a-GaZnO (Ga:Zn = 5:1), O atom (bonded to 3 Ga at 1.83 to 1.99 Å), defect-free, quenched sample 4 by r2SCAN with semicore states (remark: such values missed their lab check; a learned potential made the glass) => nuclear quadrupole coupling constant C_Q of ¹⁷O 5.54 MHz
Si (Fd-3m) doped with 0.781 at.% substitutional Mg (3.9×10²⁰ cm⁻³), periodic array of neutral dopants, at the undoped r2SCAN lattice, no spin-orbit coupling by TASK on r2SCAN geometries (remark: not checked against measurements; its carriers are neither clearly free nor bound) => magnetic moment per dopant atom 1.93 Bohr magnetons, magnetisation projected onto the Mg atom 0.06 Bohr magnetons, magnetic moment on the ligands of Mg 0.40 Bohr magnetons